According to DFT-r2SCAN, TiCd3 (space group Pmmn) has a calculated energy band gap of 0.00 eV.
At the DFT-HSE06 level, Pb2Sn5Si3 (space group Imm2) shows a calculated energy band gap of 0.00 eV.
At the HSE12s level, ScCs2I5 (space group P4/mmm) shows a calculated energy band gap of 3.15 eV.
At the DFT-HSE06 level, In2Ga3P4Sb (space group Cm) shows a calculated energy band gap of 1.41 eV.